Q: What does HSE06 ΔSCF on r2SCAN+rVV10 geometries give for a surface Hf atom (bonded to 6 O, and to F of the adsorbate; 1.5 Å below the adsorbate-free surface's top heavy atom) beside reacted MoF6 (split into F5MoO (with O from the slab, on Hf) and F (on Hf)) on hydroxylated monoclinic HfO2(001), with 7.6 bridging OH per nm² (coverage 0.95 per nm²) (remark: its lab check passed, but had no case like this; other products may be lower; less sure for a transition metal in a compound)?
A: The E_B(Hf 4f7/2) − E_B(substrate Hf 4f7/2) is 0.60 eV.